DFT results

crystal & functional & nearest-neighbour Ti_ads–Si_surf distance [angstrom] & shortest Ti_ads–Ti_surf distance [angstrom] & nearest-neighbour C_ads–Si_surf distance [angstrom] & r(Ti–C) within the adsorbate [angstrom] & longest carbon-hydrogen bond length in the adsorbate [angstrom] & r(Ti–Cl) within the adsorbate [angstrom] \\
\hline
adsorbed Ti(CH$_3$)Cl on the Si termination of C49-TiSi$_2$(021) (indexed with a < c < b) & rev-vdW-DF2 & 2.52 & 2.82 & 1.97 & 2.46 & 1.11 & 2.25 \\